First-principles data

tetragonal SrSbS2F (P4/nmm, #129); DFT-HSE06; computed minimum direct band gap 0.47 eV; computed Eg (with SOC) 0.37 eV; computed lowest direct bandgap including spin-orbit interaction 0.37 eV
triclinic ScZr9O20 (P1, #1); DFT-r2SCAN; Sc-3d N(EF) per eV per Sc atom 0.027; Zr-4d N(EF) per eV per Zr atom 0.027; O-2p N(EF) per eV per O atom 0.34
ScCu4Zn2 (I4/mmm); DFT-r2SCAN; K0 124 GPa
trigonal Cr3TeI6Cl (P3m1, #156); r2SCAN+U+rVV10; formation energy per atom -0.6 eV atom⁻¹
Y3Zn9Sn2 (Immm); DFT-r2SCAN; resistivity–mean free path product along the worst axis 24.7 ×10⁻¹⁶ Ω m²
Rh2SnGe (P21/c); DFT-r2SCAN; number of electrons in occupied 4d states per Rh atom 8.4; occupied Rh 4d band centre relative to EF -2.57 eV; number of electrons in occupied 5s states per Sn atom 1.4; occupied Sn 5s band centre relative to EF -7.56 eV; number of electrons in occupied 5p states per Sn atom 2.4; occupied Sn 5p band centre relative to EF -3.35 eV
HfTaV2Ge2 (P4mm); DFT-r2SCAN; N(EF) with SOC 0.36 per eV per atom
Ti2FeRu (P4/mmm); DFT-r2SCAN; magnetization M 0.0 Bohr magnetons per atom